Simulation summary

Pt3CoO6 (Cmmm) | PBEsol+DMFT at 600 K with no U on the anions, paramagnetic, at long wavelengths | long-wavelength index of refraction from dynamical mean-field theory 3.606
FeSrP2O7 (P2_1/c) | PBEsol+DMFT at 600 K with no U on the anions, paramagnetic, at long wavelengths | long-wavelength index of refraction from dynamical mean-field theory 1.71